DFT results

In the lab, CeRu2Si2 (I4/mmm) shows a = 4.192, c = 9.78 Å (ThCr2Si2 type). At the DFT (PBEsol) level, CeRu2Si2 (I4/mmm, #139) shows a cell parameter a of 4.154 Å, a unit-cell parameter c of 9.602 Å, a calculated density of 7.985 g/cm3, a mean nearest-neighbour distance of 2.530 Å, a minimum distance from Ru to its nearest neighbors of 2.369 Å and a maximum distance from Ru to its first-shell neighbors of 2.369 Å.

At the PET-MAD-S 1.6 (machine-learned potential) level, W3Ag2 (Fmmm, #69) (biaxially strained by +1.2% in the (100) plane) shows a strain energy Es of 3.473 meV per atom and a ⟨σ∥⟩ (tension positive) of 2.795 GPa.

At the WC level, W2N (I41/amd, #141) shows a N(E) within ~0.2 eV of EF of 0.587 states/eV per atom.

According to PET-MAD-S 1.6+D3(BJ) (machine-learned potential), ordered MoS1.5Te0.5 (Imm2, #44) (+1.6% uniaxial deformation along [100], cell otherwise fixed) has a strain energy Es of 2.782 meV per atom and a uniaxial stress σ (positive in tension) of 2.730 GPa.

Experiment gives MgF2 (P42/mnm) an electronic permittivity of 1.9 (rutile). At the DFT (PBEsol) level, rutile MgF2 (P42/mnm) shows a lowest zone-center optical phonon frequency (negative if imaginary) of 83.94 cm-1 and a one-third of the trace of the high-frequency dielectric tensor of 1.999.

According to rSCAN, ScBN2 (P4/mmm) has a mean Fermi velocity ⟨vF⟩ of 4.605 10⁵ m/s.

At the PET-OMAD-S (machine-learned potential) level, PbTaP2Cl (Ima2, #46) shows an E_f of -0.31 eV per atom.

At the rigid-ion Morse (force field) level, quartz (SiO2) (P3221, #154) shows an energy per atom referenced to the P63/mmc structure of -72.78 meV per atom.

According to DFT (PBEsol), Ba2TiPbO6 (Amm2, #38) ([001], [010] shear strain component = +4.5%) has a strain energy Es of 5.037 meV per atom and a shear stress of 2.433 GPa.

According to MACE-MPA-0 (machine-learned potential), half-Heusler ZrPdSn (biaxially strained by +1.5% in the (111) plane) has a lowest zone-center optical phonon frequency (negative if imaginary) of 158.7 cm-1.

Measurements on Co (P63/mmc) find a bulk modulus of 191.4 GPa (isothermal). According to DFT (LDA), hcp Co has a B0 of 273 GPa.

At the DFT (r2SCAN) level, Mo2AlC MAX phase (P63/mmc, #194) (remark: doubtful: it includes the strain energy of another functional's geometry) shows an E_f of -0.21 eV per atom.